DFT results

## InBi3Se6 [R3m, no. 160]
r²SCAN with spin-orbit coupling results
spin splitting at the valence edge in r2SCAN: 120 meV
linear coefficient of the valence edge's spin splitting in r2SCAN: 1.86 eV Å
share of Rashba's pattern in the valence edge's spins in r2SCAN: 100 %
share of the valence edge's spins on one axis in r2SCAN: 50 %
overall share of the valence edge's spins on one axis in r2SCAN: 50 %